First-principles data

At the DFT (r2SCAN) level, orthorhombic La6Ge2Bi (Immm) shows a 5d-projected local density of states at the Fermi level per eV per lanthanum atom of 0.84, a 4f-projected local density of states at the Fermi level per eV per lanthanum atom of 0.080, a 4s-projected local density of states at the Fermi level per eV per germanium atom of 0.016, a 4p-projected local density of states at the Fermi level per eV per germanium atom of 0.15, a 6s-projected local density of states at the Fermi level per eV per bismuth atom of 0.007 and a 6p-projected local density of states at the Fermi level per eV per bismuth atom of 0.090.
According to DFT (r2SCAN), AuGaS2 (Fdd2) has an electron effective mass m_n* (density of states) of 0.30 mₑ, an electron effective density of states (Nc) at 300 K of 4e+18 cm⁻³, an energy distance from the lowest conduction band to the next of 0.92 eV, a valence-band hole effective mass of 1.3 mₑ, a valence-band density-of-states effective mass of 3.0 mₑ and an effective density of states at the valence band edge at 300 K of 1.3e+20 cm⁻³.